Q: What does r2SCAN meta-GGA give for a (103) slab of ordered ZnTe0.5S0.5 [I-42d]?
A: The E_surf is 0.51 J m-2.

Task: estimate the DFT (PBEsol) result for La8Hf15Ir16Cu [P-4m2].
Answer: formation energy per atom -0.73 eV/atom